First-principles data

## tantalum niobium oxide Ta$_{3}$NbO$_{10}$ (#6)
BLYP results
heat of formation: -3.0 eV/atom

## Hf2Zr3C2N3 (Cm), neutral C vacancy (next to 6 Zr), 30-atom cell, from the pure elements
r2SCAN+SOC results
remark: doubtful: it includes the strain energy of another functional's geometry
E$_{f}$: 2.0 eV

## intermetallic Zr$_{3}$RhCo$_{2}$Ga$_{3}$, (10-10)-oriented film, around 12 Å in thickness, indices relative to the ordered structure's axes
PBEsol results
calculated E$_{g}$: 0.0 eV

## strontium phosphide (#164), neutral xenon in an interstitial position, supercell size: 30 atoms, chemical potential limit: P-rich
HSE06 results
remark: doubtful: it includes the strain energy of another functional's geometry
E$_{f}$: 2.8 eV

## LaCoC (P21/c), (010) surface, 12.5 Å film
r2SCAN results
mean nearest-neighbor separation: 2.076 angstrom
slab thickness between the outermost nuclei: 11.40 angstrom
separation of the closest pair of atoms: 1.776 angstrom

## intermetallic Sc$_{5}$Ru$_{4}$Rh (#123)
PBEsol results
calculated E$_{g}$: 0.0 eV

## intermetallic MgPdGa (#189)
PBEsol results
remark: without LO-TO splitting
highest-frequency Γ mode without LO–TO splitting: 270 cm-1

## Zr$_{4}$AsN$_{2}$S (#187), neutral missing zirconium atom (site 1 of 2), 32 atoms per supercell
HISS results
DOS near E$_{F}$ (about ±0.4 eV): 0.227 states/eV per atom

## BaSrCu$_{2}$S$_{2}$F$_{2}$ (#99), neutral missing fluorine atom, 32 atoms per supercell
r2SCAN results
mean outward NN displacement Δr around the defect: 0.001 angstrom
largest host-atom relaxation distance: 0.034 angstrom

## intermetallic Au$_{4}$Cu$_{2}$Li$_{2}$Zn (#12)
PET-OMAD-S (machine-learned potential) results
Hill-averaged shear modulus G$_{H}$: 34.27 GPa
Hill-averaged Young's modulus: 93.20 GPa
maximum zone-centre vibrational frequency of the computational cell: 387.9 cm-1
mixing enthalpy with respect to C2/m Au$_{4}$Cu$_{2}$Zn$_{3}$ and C2/m Au$_{4}$Cu$_{2}$Li$_{3}$: -14.39 meV/atom
ν$_{VRH}$: 0.360
polycrystalline P-wave velocity: 3.508 km s⁻¹

## Ti6CN3 (P21/m), (001) surface, 8.3 Å film
rVV10 results
vacuum work function: 3.9 eV

## RbNiInCl6 (P312), (11-20)-oriented surface, t_film = 12.7 Å
PBEsol results
VBM depth below vacuum: 6.3 eV